First-principles data

cubic silicon (space group Fd$\bar{3}$m, No. 227), arsenic impurity on silicon site at an intrinsic (vacancy-type) Frank partial dislocation, Burgers vector 1/3⟨111⟩, line along ⟨110⟩, fault plane (111), core structure: 5/7 ring, with every atom fourfold, one defect per 15.4 Å of line; HSE06 on r2SCAN geometries (remark: the same calculation in r2SCAN missed its lab check); defect–dislocation binding energy at E$_{F}$ = E$_{V}$ + 0.17 eV, positive for attraction 0.36 eV; defect–dislocation binding energy at E$_{F}$ = E$_{V}$ + 0.92 eV, positive for attraction 0.36 eV
the reaction H2* → 2 H* on Al/Ir-terminated IrAl(110) precovered with 4.9 I per nm², 1.02 nm² cell; harmonic transition-state theory on RPBE//rev-vdW-DF2; log10 of the reverse rate constant in s⁻¹ at 300 °C, per site at unit coverages -1.8; log10(reaction probability per collision from the gas) at 300 °C, site blocking by the layer ignored -13.7
wurtzite AlN with Mg on 25% of the cation sites and Hf on 25% of the cation sites, with the dopants filling whole columns along c, stress-free, Al24Mg12Hf12N48 cell; r2SCAN+rVV10; average volume per cation 23.68 Å^3; lattice parameter ratio c/a 1.491; average internal parameter u 0.4067
gaseous Mg(SiH3)2, name: bis(silyl)magnesium; binary-encounter-Bethe (BEB) theory on G0W0 levels//ωB97X-D3(BJ) (remark: not checked against measurements); energy of the electron-impact ionisation cross-section maximum 51 eV
F-covered Pd(111) at a coverage of 30.5 F atoms/nm², starting from the clean surface, reaction HF(g) → F(surface) + 1/2 H2(g), 0.79 nm² cell; RPBE//r2SCAN+rVV10 (remark: r2SCAN+rVV10 missed its lab check; a rebuilt layer, which a real surface needn't reach; its electronic state is in doubt; r2SCAN+rVV10's magnetism here may be an artefact); mean reaction energy between zero coverage and this coverage 1.16 eV
am-In$_{2}$O$_{3}$, O atom (bonded to 4 In; 3.55 Å from the defect) at an O vacancy holding two H (charge +2; as one H on metal and a hydroxyl; the missing O was bonded to 4 In; nearest metals In at 2.1 Å, In at 2.1 Å, In at 2.4 Å, In at 2.6 Å and In at 3.5 Å); r2SCAN (remark: not checked against measurements; a learned potential made the glass; without the cell's charged background, about 0.2 eV higher per unit of positive charge; with the core hole its sign may differ); initial-state O 1s binding energy relative to the average for oxygen in the defect-free film 0.54 eV; O 1s binding energy shift without final-state effects, relative to the same atom in the absence of the defect 0.29 eV
free-standing ZrO$_{2}$ slab (parent phase: non-polar orthorhombic Pbcn, orientation: (101), cation layers: 5), indexed on a 5.0 × 5.6 × 5.2 Å cell, bare; r2SCAN+rVV10 (remark: not checked against measurements; the Pbcn crystal isn't quite a minimum; it may have no barrier to the lower form; only metastable); longitudinal surface stress along the 5.62 Å edge of the surface cell (negative if compressive) 2.56 N/m; diagonal component of the surface stress tensor perpendicular to the 5.62 Å lattice vector (tension taken as positive) 4.50 N/m; magnitude of the surface shear stress along the 5.62 Å cell edge 1.85 N/m
amorphous InGaZnO4 of low density (4.75 g/cm³), In atom (with a share of the trapped electrons; neighbours O at 2.16, 2.23, 2.25, 2.41 and 2.43 Å; nearest metal Zn at 2.91 Å; 1.75 Å from the defect) at an O vacancy holding one H (charge -1; as H on metal; the missing O was bonded to 3 In; nearest metals In at 1.7 Å, In at 1.7 Å, In at 2.2 Å, Zn at 3.1 Å and Zn at 3.3 Å); r2SCAN (remark: such values missed their lab check, which had only other elements; a learned potential made the glass; it may ionize in a larger cell; metals trap two of the electrons, and in HSE06 such forms are almost never as stable as charge +1); ¹¹⁵In NMR quadrupolar coupling parameter C_Q 184 MHz; η (EFG) 0.56
the reaction Ru(dmpd)2* → Ru(CH3C(CH)CHC(CH2)CH3)(dmpd)* + H* on Ru(0001) precovered with 3.8 NH per nm², 1.59 nm² cell, dmpd: 2,4-dimethylpentadienyl; RPBE//rev-vdW-DF2 (remark: the reactant is unbound in this method, so this means little); forward activation barrier from the adsorbed reactant 0.38 eV
V at the coincidence interface of Mo(110) with bcc Ta(110), substituting on the most open Mo site, one solute atom per 0.63 nm², matched at 9:8 surface cells, rotated by 19.5°, Ta strained by 1.1% and 1.1%; r2SCAN (remark: not checked against measurements; an idealized interface, with no sites tried inside the Ta; an atom of the conductor has entered the other material); segregation energy from substitutional solution in bulk molybdenum (negative when the solute is bound) 0.40 eV
6-cation-layer α-Al$_{2}$O$_{3}$(11$\bar{2}$0) slab (corundum, R$\bar{3}$c) in vacuum, indexed on a 4.8 × 4.8 × 13.0 Å cell, with 1 × (3 O replaced by 2 N) on each face per 36 Å² cell; r2SCAN+rVV10 (remark: not checked against measurements; the k-mesh can miss a band edge); ionisation potential averaged over the two faces 6.29 eV; mean of the top- and bottom-surface EAs 2.31 eV; theoretical energy band gap (counting any surface states) 3.97 eV
monoclinic hafnia, lutetium-tantalum pair (Lu$_\text{Hf}$–Ta$_\text{Hf}$), charge -1, spin 1/2, about C1 symmetry, nucleus: Hf with 7 O at 2.01 to 2.27 Å, 3.39 Å from the atom with the most spin; PBEsol on HSE06 geometries (remark: hardly checked against measurements for such a metal; the isotropic part lacks core polarization); ¹⁷⁷Hf Fermi contact hyperfine interaction 3.03 MHz; ¹⁷⁷Hf anisotropic hyperfine parameter b (A∥ = a + 2b) 0.71 MHz
4H-silicon carbide (space group P6$_{3}$mc, No. 186), carbon-oxygen pair (C$_\text{i}$–O$_\text{i}$), 4H polytype, charge -1, Cs symmetry, local vibrational mode: the 5th highest of 5 found about its light atoms, in a phonon gap; r2SCAN (remark: its lab check passed, but had no case like this); harmonic frequency 676 1/cm; harmonic LVM frequency (defect carbon as ¹³C instead of ¹²C) 672 1/cm; ω$_{harm}$ (¹⁶O→¹⁸O at defect O) 673 1/cm
zinc blende Si$_{0.5}$Ge$_{0.5}$ (space group F$\bar{4}$3m, No. 216), palladium substituting for silicon (Pd$_\text{Si}$), an ordered alloy, charge +1, spin 1/2, about C3v symmetry, nucleus: Ge with 3 Si at 2.39 Å and 1 Pd at 2.43 Å, with the most spin; HSE06 (remark: sensitive to the k-mesh); site spin magnetisation (Voronoi-cell integration) 0.264 electrons; atomic s spin population ρ$_{s}$ (PAW sphere) 0.017 electrons; p-orbital spin population in the atom's PAW sphere 0.141 electrons
amorphous InGaO_x (In/Ga = 1/5), O atom (bonded to 3 Ga; 2.90 Å from the defect) at interstitial H (charge -1; as H on metal; nearest metals Ga at 1.6 Å, In at 2.0 Å, In at 3.3 Å, Ga at 3.4 Å and Ga at 3.5 Å); LAK on r2SCAN geometries (remark: such values missed their lab check; a learned potential made the glass; usually not the lowest form at this charge); ¹⁷O C_Q 6.19 MHz
surface reaction CH$_{3}$C(CH$_{2}$)NCHCHNC(CH$_{3}$)CH$_{3}$_ads → CH$_{3}$C(CH$_{3}$)NCHCHN_ads + CH$_{3}$CCH$_{2}$_ads on NiAl(100), Al termination; RPBE//rev-vdW-DF2 (remark: not checked against measurements); ΔE$_{rxn}$ (species adsorbed separately) -0.25 eV
cod adsorbed on Rh(100), cod: 1,5-cyclooctadiene; detailed balance with unit sticking on rev-vdW-DF2 (remark: this method missed its lab check on binding energies); log10 k$_{des}$(200 °C) in s⁻¹ -7.3; log10 k$_{des}$(300 °C) in s⁻¹ -2.9; log10 k$_{des}$(400 °C) in s⁻¹ 0.2
gaseous BCl2(OMe), name: dichloro(methoxy)borane; G0W0@ωB97X-D3(BJ)//ωB97X-D3(BJ); vertical ionization energy from occupied level 1 (counted from the HOMO, degenerate levels as one) 11.7 eV; vertical ionization energy from occupied level 2 (counted from the HOMO, degenerate levels as one) 11.9 eV; vertical ionization energy from occupied level 3 (counted from the HOMO, degenerate levels as one) 12.2 eV; vertical ionization energy from occupied level 4 (counted from the HOMO, degenerate levels as one) 12.6 eV; vertical ionization energy from occupied level 5 (counted from the HOMO, degenerate levels as one) 12.8 eV; vertical ionization energy from occupied level 6 (counted from the HOMO, degenerate levels as one) 13.8 eV
Re-doped 2H-MoS$_{2}$ (P63/mmc) with 4.17% of Mo sites substituted (7.7×10²⁰ cm⁻³), bulk layered crystal, periodic array of neutral dopants, at the undoped r2SCAN+rVV10 lattice, no spin-orbit coupling; LAK on r2SCAN+rVV10 geometries (remark: not checked against measurements); ΔE$_{V}$ on doping (host-core aligned) -0.038 eV; spectral weight P$_{Km}$(k) of the valence band edge state 99 %; Re character of the VBM 2.3 %; host-core-aligned shift of the conduction band minimum (CBM) with doping -0.043 eV; band-unfolding weight of the CBM state 95 %; atom-projected weight of Re at the conduction band edge E$_{C}$ 7.1 %
bilayer of HfSSe (S-Hf-Se from the bottom) in AbC BaC stacking, sites lettered from the bottom, anions in capitals; optB86b-vdW (remark: not checked against measurements; sensitive to the choice of valence shells); energy difference relative to the AbC AcB stacking configuration -3.94 meV per unit cell; interlayer distance between facing atomic planes 3.077 Å
the aqueous cleavage of the Si-Sb bond of SiF3-SbH2 (a cluster model of antimony-doped silicon) by OH⁻, 3 further explicit waters, etchant at 1 mol/L, associative path; DLPNO-CCSD(T)/CBS//B3LYP-D4 plus ωB97M-V/SMD solvation (remark: this method missed its lab check; the change with temperature is unreliable); log10(k$_{Eyring}$/s⁻¹) per bond at 80 °C with 1 mol/L etchant 5.8
hexagonal gallium(III) nitride, lithium-manganese pair (Li$_\text{Ga}$–Mn$_\text{Ga}$), charge -2, Cs symmetry, local vibrational mode: the 2nd highest of 8, in a phonon gap; r2SCAN; kinetic energy distribution (KED) fraction for the Li atom in the defect 0.54; proportion of the vibrational mode's kinetic energy carried by an N neighbour 2.01 Å away from the Li of the defect (greater share of 2 such neighbours) 0.19; fraction of the mode's kinetic energy on an N atom 2.01 Å from the defect's Li (smaller fraction of 2 such atoms) 0.13; vibration angle of the defect's Li atom with respect to the c-axis 88 °
gaseous InHMeCl, name: chlorohydrido(methyl)indium; binary-encounter-Bethe (BEB) theory on G0W0 levels//ωB97X-D3(BJ) (remark: not checked against measurements); Maxwellian EII rate coefficient at kT_e = 2 eV 2.9e-16 m³/s; Maxwellian EII rate coefficient at kT_e = 3 eV 2.5e-15 m³/s; Maxwellian EII rate coefficient at kT_e = 5 eV 1.7e-14 m³/s; Maxwellian EII rate coefficient at kT_e = 10 eV 8.4e-14 m³/s
Mg-substituted SiGe (F-43m, Si-site dopant fraction 6.25%, dopant concentration 1.5×10²¹ cm⁻³), ordered alloy, periodic array of neutral dopants, at the undoped r2SCAN lattice, no spin-orbit coupling; TASK on r2SCAN geometries (remark: the same calculation in HSE06 missed its lab check); theoretical carrier-induced bandgap shift at matched hole density (undoped host, uniform neutralising background) 0.070 eV; optical effective mass of the undoped host with the same number of holes in a jellium background 0.367 mₑ; ħω_p (unscreened, undoped host with jellium background, equal hole density) 3.32 eV